## monoclinic NiPtSi2 (Pm), strained +3% in shear between [100] and [010]
DFT-r2SCAN results
density of states within about 0.4 eV of the Fermi level: 0.278 states/eV per atom
energy relative to the unstrained cell: 3.559 meV/atom
shear stress: 2.771 GPa